Calculated properties

Within r2SCAN with HSE06 band edges, Te-site Co in hexagonal Bi₃(TeO₆)(BO₃) (space group P6₃) (remark: further charges may be stable) is found to have a charge-state transition level (2-/-) referenced to the VBM of 1.31 eV, a charge-state transition level (2-/-) under the CBM of 2.72 eV, a charge-state transition level (3-/2-) referenced to the VBM of 2.05 eV, a charge-state transition level (3-/2-) under the CBM of 1.98 eV, a charge-state transition level (4-/3-) referenced to the VBM of 3.25 eV and a charge-state transition level (4-/3-) under the CBM of 0.78 eV.